Ta2O5 [Cmmm]; LDA (remark: without LO-TO splitting); highest phonon wavenumber at q = 0 (without LO–TO splitting) 892 cm-1
Sc4AlN5 [R-3m], -3.6% biaxial strain in the (0001) plane; PBE; a-axis length 3.024 Å; unit cell dimension c 38.80 Å; density 4.487 g/cc; mean nearest-neighbour (NN) spacing 2.162 Å; shortest center-to-vertex distance in the Al coordination polyhedron 2.084 Å; longest Al bond length in the first coordination shell 2.084 Å